Simulation summary

HfZr2Pt2NiAl3 (No. 38) | hybrid DFT (HSE06) | density of states within about 0.4 eV of the Fermi level: 0.256 states/eV per atom
V4CrMn (No. 123) | hybrid DFT (HSE06) | density of states within about 0.4 eV of the Fermi level: 0.647 states/eV per atom
HfTaSSe3 (No. 156), neutral Ta self-interstitial (Ta(i)), 24-site supercell | MS0 | density of states within about 0.4 eV of the Fermi level: 0.461 states/eV per atom
Mn2RuZnN (P4/mmm), Mg substituting for Zn, 1 in 8 | DFT-PBEsol | density of states within about 0.4 eV of the Fermi level: 0.676 states/eV per atom | net spin moment of the cell: 0.000 μB | largest spin moment on one atom: 2.062 μB
BaPd2Bi3 (R-3m) | DFT (LDA) | density of states within about 0.4 eV of the Fermi level: 0.408 states/eV per atom
La9In3C2 (No. 164), neutral In on the La site (In(La)) (14-fold site), 28-site supercell | HSE12s | density of states within about 0.4 eV of the Fermi level: 0.603 states/eV per atom
ZrTi3S4Se4 (No. 8) | optB86b-vdW | density of states within about 0.4 eV of the Fermi level: 0.320 states/eV per atom
MnGaGe (No. 129) | DFT-PBEsol | density of states within about 0.4 eV of the Fermi level: 0.590 states/eV per atom | spin polarisation near the Fermi level: -39.09 % | largest spin moment on one atom: 1.787 μB [lab value: ordered moment 1.66 μB (Cu2Sb type, for Mn, M(I) site)]